single Rh atom on a freestanding h-BN sheet, one layer thick, with a divacancy / HSE06+rVV10 on r2SCAN+rVV10 geometries (remark: not checked against measurements; leaving the opening costs more) / barrier to pass through the sheet from where it lands 0.66 eV
hydrogen adatom on free-standing monolayer hexagonal BN / dielectric-dependent range-separated hybrid r2SCAN / highest stable charge 1 e / lowest stable charge -1 e
zinc-blende-type GaN alloyed with Ca and Nb at cation fractions of 4.17% and 2.08%, respectively, zero external stress, random alloy modelled by one Ga₄₅Ca₂NbN₄₈ SQS / HSE06 on r2SCAN+rVV10 geometries (remark: not checked against measurements) / energy relative to the wurtzite phase 36.1 meV per formula unit
Al(CH₃)₃ adsorbate on the aluminum-terminated (001) face of θ-CuAl₂ / rev-vdW-DF2 (remark: this method missed its lab check on binding energies) / harmonic free energy of adsorption at 10 Pa (200 °C) 0.32 eV / harmonic free energy of adsorption at 10 Pa (300 °C) 0.58 eV / harmonic free energy of adsorption at 10 Pa (400 °C) 0.84 eV
the reaction Al(N(CH3)2)3Br* → Al(N(CH3)2)3* + Br* on Al-terminated γ-TiAl(110) / rev-vdW-DF2 (remark: this method puts whole depositions too far uphill) / reaction energy (each species adsorbed separately) 0.00 eV
MoF₆ on Mo(110) with 5.3 preadsorbed CH₃ per nm², A = 1.12 nm² / optB88-vdW//rev-vdW-DF2 (remark: the same calculation in rev-vdW-DF2 missed its lab check on clean surfaces; it binds differently on the clean surface) / change in adsorption energy from the clean surface (positive if weaker) -0.14 eV
gaseous MoCl2(CO)2, name: dicarbonyldichloromolybdenum / PBE0-D3(BJ)//ωB97X-D3(BJ) (remark: not checked against measurements) / vertical ionization energy 8.78 eV / adiabatic ionization energy 8.45 eV / vertical electron affinity 2.39 eV / adiabatic electron affinity 2.82 eV / anion vertical detachment energy 3.20 eV
Si(100)-(2×1), with one NH2 and one H on each dimer, and every NH2 on the same side of the row, band of the bend of SiH bonded to three Si (8 modes per cell), 1.2 nm² cell / r2SCAN+rVV10 (remark: not checked against measurements; this method's intensities are noisy on Si and Ge, and weak ones by twofold or more) / infrared intensity (per cell, field normal to the surface) 1.7 km/mol
dissociative electron attachment to gas-phase InHBr₂ yielding InBr₂⁻ + H / B2GP-PLYP-D3(BJ)//ωB97X-D3(BJ) (remark: not checked against measurements) / thermochemical threshold energy at 0 K -0.68 eV
organosilica glass (SiCOH) with equimolar CH3 and Si (model composition Si₂₂C₂₂O₃₃H₆₆), reaction Si-O + HBr → Si-Br + H-O of one molecule with one Si-O bond, at the saddle point for cleaving one typical 1.63 Å bond of a 133° Si–O–Si bridge, attacked Si center with 3 O and 1 C ligands, leaving O linked to 2 Si / r2SCAN+rVV10 (remark: the glass is a bond-switching model) / Bader charge of the attacked Si 3.01 e / Bader charge of the leaving O -1.53 e / Bader charge of the molecule's Br -0.66 e / Bader charge of the transferred H 0.65 e
Y:ZrO₂ in the antipolar Pbca phase, 6.25 cation% Y, with compensating V_O on 1.56% of O sites, epitaxially strained to the (111) plane of the polar phase at 0% biaxial strain, in its own lowest-energy orientation, single Zr₃₀Y₂O₆₃ SQS / r2SCAN+rVV10 / volume per cation site 34.07 Å³ / mean in-plane stress (positive if tensile) 0.5 GPa
fluorinated bixbyite In₂O₃(111), F areal density 3.4 × 10¹⁴ cm⁻², reaction In* + 3 F* + 3 Ga(NMe2)3(g) → In vacancy + In(NMe2)3(g) + 3 GaF(NMe2)2(g) at a top In atom (originally bonded to 3 O and 3 F), cell area 1.78 nm² / RPBE//r2SCAN+rVV10 (remark: r2SCAN+rVV10 missed its lab check on which materials etch) / overall reaction energy per atom removed 3.27 eV
InGaZnO4 (P2/m), N on O's site next to Si on Ga's site, Ga and Zn ordered in rows, charge +2, C1 symmetry / HSE06 at r2SCAN's lattice / mean distance from Si to 2 O neighbours (for the defect's Si) 1.653 Å / bond length N-O (at the defect) 1.544 Å
zinc(II) oxide (ZnO), F in an interstitial position, charge state -1 / r²SCAN / on-site force constant of F (softest direction) 8.3 eV/Å² / on-site force constant of F (intermediate direction) 11.9 eV/Å² / on-site force constant of F (stiffest direction) 11.9 eV/Å²
alpha-quartz silicon dioxide (P3₂21, no. 154), H in an interstitial position neighboring substitutional Sn on the Si site, charge +1, atom: O with 1 H at 1.00 Å, 1 Si at 1.71 Å and 1 Sn at 2.09 Å, 1.0 Å from the defect / r2SCAN ΔSCF (remark: such values missed their lab check) / core-level O 1s binding-energy shift (relative to the perfect crystal) 3.04 eV / initial-state part of the O 1s shift (relative to the perfect crystal) 3.27 eV / final-state (screening) part of the O 1s shift (relative to the perfect crystal) -0.23 eV
gas-phase ion-pair formation e⁻ + ZrF3(NMe2) → ZrF3⁺ + NMe2⁻ + e⁻ / ωB97M-V//ωB97X-D3(BJ) (remark: not checked against measurements) / thermochemical threshold energy at 0 K 11.26 eV
gallium(III) nitride (GaN), Fe in an interstitial position, charge +2, spin 2, about Cs symmetry, nucleus: Ga with 4 N at 1.89 to 2.06 Å and 1 Fe at 2.52 Å, 2.52 Å from the atom with the most spin, mean of 2 alike / PBEsol on HSE06 geometries (remark: the isotropic part lacks core polarization) / isotropic ⁶⁹Ga hyperfine coupling a -4.65 MHz / axial ⁶⁹Ga hyperfine coupling b (A∥ = a + 2b) 0.97 MHz
ligand substitution [Pt(H₂O)₄]²⁺ + C₂H₇NO ⇄ [Pt(C₂H₇NO)(H₂O)₂]²⁺ + 2 H₂O in aqueous medium, ligand, in any protonation state: ethanolamine / r2SCAN-D4/SMD//B3LYP-D4 with no outer waters (remark: the same calculation in ωB97M-V/SMD missed its lab check; the method's mean absolute error on like measurements is 8.8 log units) / log10 of the binding constant at 25 °C 19.3
gaseous HfMeF3, name: trifluoro(methyl)hafnium / B2GP-PLYP-D3(BJ)//ωB97X-D3(BJ) (remark: not checked against measurements) / vertical ionization energy 10.91 eV / adiabatic ionization energy 9.95 eV / adiabatic electron affinity 0.09 eV / anion vertical detachment energy 1.49 eV
zinc blende silicon carbide, substitutional Se on the C site, N_defect = 1e20 cm^-3, charge state +2, free-carrier scattering omitted / r2SCAN + T-matrix and Boltzmann transport (remark: this method missed its lab check on dopants that give free carriers; the defect's scattering is probably a little low; may not be converged in the phonon mesh) / lattice thermal conductivity at 300 K (free paths limited by boundaries to 20 nm) 28.9 W/(m K) / lattice thermal conductivity at 300 K (free paths limited by boundaries to 100 nm) 60.8 W/(m K) / lattice thermal conductivity at 300 K (free paths limited by boundaries to 1000 nm) 99.5 W/(m K)
the gas-phase dissociative ionization e⁻ + WO(NH2)2 → WO(NH2)⁺ + NH2 + 2 e⁻ / r2SCAN-D4//ωB97X-D3(BJ) (remark: not checked against measurements; a ground state's spin is unsure) / thermochemical threshold energy at 0 K 12.02 eV
bare Ru(0001) surface, dichlorobis(cyclopentadienyl)hafnium adsorbed on a full inhibitor layer of butanethiol (bound by BuSH → C4H9S* + ½ H2; 5.7 per nm²), supercell area of 1.57 nm² / r2SCAN+rVV10 (remark: not checked against measurements) / molecular adsorption energy (negative if bound) -0.57 eV
gas-phase reaction W((CH3)3CN)2(N(CH3)2)2 → WH((CH3)3CN)2(N(CH3)2) + CH3NCH2 / transition-state theory on ωB97M(2)//PBE0-D3(BJ) with Lindemann falloff (remark: the same calculation in ωB97M-V missed its lab check on main-group rates) / log10 of the rate constant in s⁻¹ (300 °C, in 100 Pa of N2) -6.4
CF₃COOH precursor or reactant on an unpassivated α-MoO₃(010) surface, adsorbed without dissociation, 0.77/nm² / r2SCAN+rVV10 / shortest hydrogen bond (O-H···O, from the adsorbate's H to the acceptor) 1.82 Å / largest change in C-O bond length on adsorption -0.018 Å / largest change in O-H bond length on adsorption 0.012 Å / largest change in C-F bond length on adsorption 0.012 Å
Σ13 (320)[001] symmetric tilt grain boundary in bcc Ta / r²SCAN / shortest Ta-Ta distance 2.61 Å
gaseous IrF2(OH), name: difluoro(hydroxo)iridium / ωB97M-V//ωB97X-D3(BJ) / electronic energy of the singlet relative to the triplet 0.15 eV
a free-standing (001) film of 8 cation layers cut from monoclinic (P21/c) Hf0.5Zr0.5O2, Hf and Zr in alternate planes, bare / r2SCAN+rVV10 (remark: not checked against measurements) / effective coordination number in cation layer 1 (counted from the face with the higher vacuum level) 4.9 / effective coordination number in cation layer 2 (counted from the face with the higher vacuum level) 6.4 / effective coordination number in cation layer 3 (counted from the face with the higher vacuum level) 6.6 / effective coordination number in cation layer 4 (counted from the face with the higher vacuum level) 6.7 / effective coordination number in cation layer 5 (counted from the face with the higher vacuum level) 6.7 / effective coordination number in cation layer 6 (counted from the face with the higher vacuum level) 6.6
Sn at the Cu(111)/Ta₂N(0001) coincidence interface (trigonal Ta₂N, Ta-terminated), 0.72 nm² of interface per solute atom, surface cell ratio 13:9, relative rotation 13.9°, residual Ta₂N strain -1.2% / -1.2% / GGA-PBEsol (remark: the same calculation in r2SCAN missed its lab check; an idealized interface, with no sites tried inside the Ta2N; the conductor would break within itself first) / Rice-Wang change in the work of separation per solute atom (negative if embrittling) (solute on the Cu fracture surface) -1.16 eV
clean (001) surface of monoclinic WO₃, ordered monolayer of the carboxylic acid C13H10O2 (R-COOH → RCOO* + H*, R = biphenyl-4-yl, H* on a surface anion), Γ = 3.69 molecules nm⁻², 2/cell / rev-vdW-DF2 (remark: this kind of calculation missed its lab check; such tilts were far too large; protons moved, so the layer isn't quite the equation's product) / mean tilt of the tails from the surface normal 41.5 degrees
short-circuited metal-ferroelectric-metal capacitor of P4mm BaTiO₃(001) with SrO-terminated SrRuO₃(001) as the metal, 9 cation planes thick, ending in TiO2, cubic perovskite SrRuO3 strained to fit the film, abrupt single-domain model, polarity named as it started / LDA on r2SCAN+rVV10 geometries (remark: the same calculation in HSE06 missed its lab check; the film is so thin that its interfaces distort its middle; the film lost most of its polarization as it relaxed) / electron barrier (interface that the polarization points away from) 0.50 eV / electron barrier (interface that the polarization points toward) 0.42 eV / hole barrier (interface that the polarization points away from) 1.23 eV / hole barrier (interface that the polarization points toward) 1.30 eV
initially clean Cu(110) after adsorption of 2.8 I atoms per nm², reaction 1/2 I2(g) → I(surface), cell area 0.72 nm² / rev-vdW-DF2//r2SCAN+rVV10 (remark: r2SCAN+rVV10 missed its lab check) / mean reaction energy (from zero up to this coverage) -1.97 eV / mean reaction energy (from 1.4 per nm² up to this coverage) -2.02 eV
gaseous FeMe, name: methyliron / ωB97M-V//ωB97X-D3(BJ) / ground-state spin multiplicity 4